Simulation summary

2H-MoSe2 (P63/mmc), Na_Mo center
functional: r2SCAN+rVV10
minimum Na–Se interatomic distance in charge state +1: 2.68 Å
Na off-site displacement, q = +1: 0.04 Å
minimum Na–Se interatomic distance in charge state 0: 2.67 Å
Na off-site displacement, q = 0: 0.06 Å

wurtzite CdSe, Na_Cd center
functional: DD-RSH-CAM
minimum Na–Se interatomic distance in charge state +1: 2.63 Å
Na off-site displacement, q = +1: 0.72 Å
minimum Na–Se interatomic distance in charge state -1: 2.72 Å
Na off-site displacement, q = -1: 0.01 Å

monoclinic As2Se3 (P21/c), Na_i center
functional: HSE06
minimum Na–Se interatomic distance in charge state +1: 2.80 Å

GeAsSe (Pnna), Na_i center
functional: DD-RSH-CAM
remark: this charge state isn't settled
minimum Na–Se interatomic distance in charge state -1: 2.74 Å